Task: estimate the DFT-r2SCAN result for an In atom (bonded to 7 O; to 6 O without the defect; 2.56 Å from the defect) at interstitial H (charge +1; as a hydroxyl; nearest metals In at 2.5 Å, In at 2.6 Å, Ga at 2.6 Å, In at 3.0 Å and In at 3.3 Å) in amorphous In-Ga-O with In:Ga = 2:1 (remark: such values missed their lab check, which had only other elements; a learned potential made the glass; the sign means little, as η is near 1).
Answer: ¹¹⁵In quadrupolar coupling constant C_Q 245 MHz and asymmetry parameter η of the electric field gradient tensor 0.90

Task: estimate the DD-r2SCAN result for Si on C's site next to interstitial O in 4H-SiC in P63mc (on the quasi-cubic site of C, net spin 1 μB at charge +1 and 0 μB at charge 0) (remark: one charge is never the lowest (negative U); such barriers missed their lab check, and real ones can be far lower).
Answer: Eb,n (classical, CC diagram, q = +1 before capture) 0.73 eV, Marcus electron-capture barrier, q = +1 0.65 eV and Marcus hole-capture barrier, q = 0 0.06 eV

Q: What does DFT-r2SCAN give for Pt migration by the vacancy mechanism in MoC in P-6m2 (on C's site, paired with a vacancy of C, rich limits set by the pure elements or spontaneous vacancies, ignoring other compounds) (remark: this method missed its lab check; an upper bound; diffusion in real samples may be far faster)?
A: The diffusion activation energy at the equilibrium vacancy concentration under Mo-rich conditions is 3.90 eV and the diffusion activation energy at the equilibrium vacancy concentration under C-rich conditions is 4.33 eV.

Q: What does HSE06 ΔSCF on r2SCAN+rVV10 geometries give for a Cl atom (bonded to Si, and to Hf of the surface; Cl-Si 2.30 Å, Cl-surface Hf 2.69 Å) of intact adsorbed SiMeCl3 on hydroxylated monoclinic HfO2(-111), with 2.3 terminal OH and 2.3 bridging OH per nm² (coverage 0.76 per nm²) (remark: its lab check passed, but had no case like this; at best metastable, as a reacted form is lower)?
A: The Cl 2p3/2 BE (vs. E_vac of the adsorbate-free surface, one-point calibration to experiment) is 204.02 eV.